Formula	System	Method	Remark	Rice-Wang change in work of separation per solute atom, solute on the Ru fracture surface (negative if embrittling) [eV]
Ni at the Ru(0001)/TiN(001) coincidence interface	one solute atom per 1.01 nm², matched at 16:11 surface cells, rotated by 4.3°, TiN strained by 3.1% and -0.2%	RPBE	the same calculation in r2SCAN missed its lab check; an idealized interface, with no sites tried inside the TiN	0.62